{"compound": "MnRuTiV", "space_group": "P4mm, tetragonal", "system": "fixed TiVMnFe cell", "method": "DFT (PBE)", "density of states N(E) averaged over approximately EF ± 0.2 eV [states/eV per atom]": 0.316, "average band velocity magnitude at EF [10⁵ m/s]": 4.386}
{"compound": "Se6SnSrTi2", "space_group": "P4/mmm, tetragonal", "method": "revTPSS", "remark": "doubtful", "density of states N(E) averaged over approximately EF ± 0.2 eV [states/eV per atom]": 0.338}